A neutral missing Nb atom in GaNb₄Se₈ (space group No. 216) (26-atom cell, from the pure elements) was studied in PBE (remark: doubtful: it includes the strain energy of another functional's geometry), where its formation energy equals 2.69 eV. A neutral Ir-on-Ti antisite in TiIrO4 (space group I-4m2) (30-atom cell, from the pure elements) was studied in PET-OMat-S (machine-learned potential), where its formation energy equals 7.30 eV.